Q: What does transition-state theory on rev-vdW-DF2//r2SCAN+rVV10 give for the reaction [C2H5S2]* + Ru(EtCp)2 → EtCp* + [C2H5S2]Ru(EtCp)* (Ru(EtCp)2 = bis(ethylcyclopentadienyl)ruthenium) at a full inhibitor layer of 1,2-ethanedithiol (bound by ethanedithiol → C2H5S2* + ½ H2; 3.4 per nm²), less one molecule per cell, on clean (100) surface of TiN (1.78 nm² supercell, gas pressure 10 Pa) (remark: not checked against measurements; an unconfirmed saddle; other bonds change too; the product can fall back, so it assumes a further step that takes 1 s; the reference layer relaxed to a lower form; with estimated vibrations)?
A: The log10 of the net rate per site in s⁻¹ at 150 °C, for this reaction in the absence of competing ones is -16.8, the log10 of the net rate per site in s⁻¹ at 250 °C, for this reaction in the absence of competing ones is -16.2 and the log10 of the net rate per site in s⁻¹ at 350 °C, for this reaction in the absence of competing ones is -15.9.